First-principles data

We ran DFT (r2SCAN) on cubic Nb3Zn3N (space group No. 227) and found that its magnitude of CQ(N) is 0.055 MHz and its highest pure quadrupole resonance frequency of nitrogen is 0.041 MHz.
We ran DFT (r2SCAN) on ZrNbRh6 (space group P63/mmc) and found that its magnitude of CQ(Nb) is 21.6 MHz and its highest pure quadrupole resonance frequency of niobium is 3.60 MHz.
When orthorhombic In2ZrF11 (space group No. 72) is calculated with DFT (r2SCAN), the magnitude of CQ(Zr) is 29.7 MHz and the highest pure quadrupole resonance frequency of zirconium is 8.37 MHz.
When InTaOBr2Cl2 (space group C2) is calculated with r2SCAN+rVV10, the magnitude of CQ(Cl) is 14.1 MHz and the highest pure quadrupole resonance frequency of chlorine is 7.60 MHz.
We ran DFT (r2SCAN) on SrGaSn2 (space group C2/c) and found that its magnitude of CQ(Ga) is 21.4 MHz, its highest pure quadrupole resonance frequency of gallium is 11.3 MHz, its Vzz at the Sn nucleus is 8.24 ×10²¹ V/m² and its EFG asymmetry parameter η at the Sn site is 0.85.
When tetragonal La2Pd3CuSi4 (space group No. 115) is calculated with DFT (r2SCAN), the magnitude of CQ(Cu) is 4.40 MHz and the highest pure quadrupole resonance frequency of copper is 2.20 MHz.
We ran DFT (r2SCAN) on tetragonal La2CoNi3As4 (space group No. 115) and found that its magnitude of CQ(Co) is 50.4 MHz and its highest pure quadrupole resonance frequency of cobalt is 10.8 MHz.
We ran DFT (r2SCAN) on tetragonal RuRh6Ga (space group No. 123) and found that its magnitude of CQ(Ga) is 0.609 MHz and its highest pure quadrupole resonance frequency of gallium is 0.304 MHz.
When trigonal Mg6Ag10Zn (space group No. 162) is calculated with DFT (r2SCAN), the magnitude of CQ(Zn) is 9.01 MHz and the highest pure quadrupole resonance frequency of zinc is 2.70 MHz.
We ran DFT (r2SCAN) on Nb2MoRu (space group P4/mmm) and found that its magnitude of CQ(Mo) is 3.34 MHz, its highest pure quadrupole resonance frequency of molybdenum is 1.00 MHz, its Vzz at the Ru nucleus is 7.37 ×10²¹ V/m², its EFG asymmetry parameter η at the Ru site is 0.00, its magnitude of CQ(Ru) is 82.0 MHz and its highest pure quadrupole resonance frequency of ruthenium is 24.6 MHz.
When Rb2NaAmCl6 (space group C2/m) is calculated with r2SCAN+rVV10, the magnitude of CQ(Na) is 0.418 MHz and the highest pure quadrupole resonance frequency of sodium is 0.222 MHz.
We ran DFT (r2SCAN) on ScMg2Au6 (space group C2/c) and found that its magnitude of CQ(Mg) is 1.52 MHz and its highest pure quadrupole resonance frequency of magnesium is 0.408 MHz.